{"compound": "tetragonal TiTa8", "space_group": "I4/mmm, No. 139", "method": "PET-MAD-S 1.6 (machine-learned potential)", "formation enthalpy [eV per atom]": 0.01}
{"compound": "Ca3SbBr3", "space_group": "Pm-3m", "method": "HSEsol", "computed VBM–CBM gap [eV]": 2.42}
{"compound": "MgIr4", "system": "(110) thin film, ~13 Å thick ({210} of the parent cubic lattice), outermost Ir replaced by Ru", "method": "HSE", "computed VBM–CBM gap [eV]": 0.00}
{"compound": "Hf2TiGa2", "space_group": "P4/mbm", "system": "(100) surface, 3.5 Å film", "method": "HSE", "electronic DOS in a window of about ±0.2 eV centered on the Fermi energy [states/eV per atom]": 0.610, "spin polarisation of the electronic states near the Fermi level [%]": -15.96, "largest local spin magnetic moment μ_spin [Bohr magnetons]": 1.609}
{"compound": "ZnB4O7", "space_group": "Cmcm", "system": "Ge substituting for B (site 1 of 2), 1 in 16", "method": "PBEsol+SOC", "net spin magnetic moment per cell [Bohr magnetons]": 1, "largest local spin magnetic moment μ_spin [Bohr magnetons]": 0.352, "magnitude of the largest atomic orbital magnetic moment [Bohr magnetons]": 0.000}
{"compound": "tetragonal Pt2Ni", "space_group": "I4/mmm, No. 139", "system": "(0 0 1) slab, 5.5 Å thick film", "method": "HSE", "remark": "doubtful: it includes the strain energy of another functional's geometry", "surface energy per unit area [J/m^2]": 1.62}
{"compound": "orthorhombic GaAl4N5", "space_group": "Immm, No. 71", "system": "(0 0 1) slab, 14.4 Å thick film", "method": "DFT-LDA", "computed lowest direct bandgap [eV]": 1.224}
{"compound": "orthorhombic CaF2", "space_group": "Pnma, No. 62", "system": "Na-on-Ca substitution (Na_Ca), 1/8 substitution", "method": "GGA-PBEsol", "substitution energy E_sub [eV]": 6.83}
{"compound": "hexagonal SrPdAg4", "space_group": "P-6m2, No. 187", "method": "HSE03", "electronic DOS in a window of about ±0.4 eV centered on the Fermi energy [states/eV per atom]": 0.259}
{"compound": "reidite (ZrSiO4)", "space_group": "I41/a", "system": "C substituting for O, 1 in 16", "method": "optPBE-vdW", "remark": "doubtful: it includes the strain energy of another functional's geometry", "substitution energy E_sub [eV]": 8.46}
{"compound": "rhombohedral La4AsTe3", "space_group": "R-3m, No. 166", "system": "(10-10) slab, 5.1 Å thick film", "method": "GGA-PBEsol", "computed VBM–CBM gap [eV]": 0.00}
{"compound": "monoclinic Ti2VO5", "space_group": "C2/c, No. 15", "system": "neutral native O interstitial (O_i), calculated in a cell of 32 atoms", "method": "GGA-PBEsol", "remark": "doubtful: it relaxed to a cell whose proportions differ from the given one's by over 8%", "computed energy gap between occupied and unoccupied states [eV]": 0.000}
{"compound": "Fe3C-type Pt3Si", "system": "Au-on-Pt substitution (Au_Pt) (10-fold site), 8.33% Au doping", "method": "r2SCAN+SOC", "electronic DOS in a window of about ±0.4 eV centered on the Fermi energy [states/eV per atom]": 0.316}
{"compound": "trigonal Hf3TiP4", "space_group": "P3m1, No. 156", "system": "(11-20) slab, 7.2 Å thick film", "method": "GGA-PBEsol", "work function φ [eV]": 4.16}
{"compound": "tetragonal MoCo3Ni4", "space_group": "I4/mmm, No. 139", "method": "HSE", "computed VBM–CBM gap [eV]": 0.00}
{"compound": "CoPt4Zn", "space_group": "P4/mmm", "system": "(110) surface, 3.9 Å film", "method": "GGA-PBEsol", "average nearest-neighbor distance [angstrom]": 2.531, "vertical distance between the film's topmost and bottommost nuclei [angstrom]": 2.395, "shortest interatomic distance [angstrom]": 2.419}
{"compound": "tetragonal Ba2CdH6", "space_group": "I4/mmm, No. 139", "method": "DD-RSH-CAM", "computed maximum gap around the Fermi energy [eV]": 2.752, "computed energy gap between occupied and unoccupied states [eV]": 2.752}
{"compound": "tetragonal Ti2Pd2AlSb", "space_group": "I-42d, No. 122", "system": "(1 1 0) slab, 4.3 Å thick film", "method": "r²SCAN", "work function φ [eV]": 4.24}
{"compound": "orthorhombic KLiCu2Cl4", "space_group": "I222, No. 23", "system": "(0 0 1) slab, 8.0 Å thick film", "method": "mBEEF", "remark": "doubtful: the result may owe much to the strain of another method's geometry", "ionization potential [eV]": 5.68}
{"compound": "orthorhombic VW3N4", "space_group": "Pmm2, No. 25", "system": "neutral vacancy on the W sublattice (v_W) (site 2 of 3), calculated in a cell of 32 atoms", "method": "AM05", "electronic DOS in a window of about ±0.4 eV centered on the Fermi energy [states/eV per atom]": 0.406}
{"compound": "tetragonal Sc3PdNi2", "space_group": "P4/mmm, No. 123", "method": "WC", "remark": "doubtful: it includes the strain energy of another functional's geometry", "formation enthalpy [eV per atom]": -0.64}
{"compound": "CsRbCaCl4", "system": "(100) thin film, thickness ~8 Å, Ba replacing the outermost Ca atoms", "method": "GGA-PBEsol", "E_vac − E_CBM [eV]": 1.65}
{"compound": "trigonal Pt5S8Se2", "space_group": "P-3m1, No. 164", "system": "Br-on-Se substitution (Br_Se), 1/6 substitution", "method": "r2SCAN+D3(BJ)", "substitution energy E_sub [eV]": 0.58}
{"compound": "rhombohedral AlCl3", "space_group": "R-3, No. 148", "system": "2D sheet, 3-layer", "method": "rev-vdW-DF2", "ionization potential [eV]": 8.06}
{"compound": "monoclinic SrAg4Ge2", "space_group": "P2/m, No. 10", "system": "neutral vacancy on the Ge sublattice (V_Ge), calculated in a cell of 28 atoms", "method": "r²SCAN", "electronic DOS in a window of about ±0.4 eV centered on the Fermi energy [states/eV per atom]": 0.330}
{"compound": "2H-NbS2", "system": "Sr-on-Nb substitution (Sr_Nb), 1/8 substitution", "method": "MACE-MPA-0 (machine-learned potential)", "remark": "doubtful: it includes the strain energy of another functional's geometry", "substitution energy E_sub [eV]": 2.31}
{"compound": "monoclinic Ga3B5N4As4", "space_group": "Cm, No. 8", "system": "neutral Ga on the As site (Ga_As) (site 3 of 4), pure-element reservoirs, 32-atom supercell", "method": "AM05", "remark": "doubtful: it includes the strain energy of another functional's geometry", "formation enthalpy [eV]": 0.94}
{"compound": "cubic MgO", "space_group": "Fm-3m, No. 225", "system": "Ga-on-Mg substitution (Ga_Mg), 1/16 substitution", "method": "vdW-DF-C09", "remark": "doubtful: it includes the strain energy of another functional's geometry", "substitution energy E_sub [eV]": 4.53}
{"compound": "La2InGa", "space_group": "P4/mmm", "method": "GGA-PBEsol", "formation enthalpy [eV per atom]": -0.54}
{"compound": "tetragonal AgAuSn2Sb2", "space_group": "P-4m2, No. 115", "method": "HSE", "computed VBM–CBM gap [eV]": 0.00}
{"compound": "monoclinic Ca5LaN4", "space_group": "C2/m, No. 12", "system": "(1 0 0) slab, 7.6 Å thick film", "method": "r2SCAN+SOC", "work function φ [eV]": 3.17}
{"compound": "trigonal Ti6Ge2Si", "space_group": "P31m, No. 157", "system": "neutral vacancy on the Si sublattice (V_Si), pure-element reservoirs, 54-atom supercell", "method": "r²SCAN", "formation enthalpy [eV]": 3.02}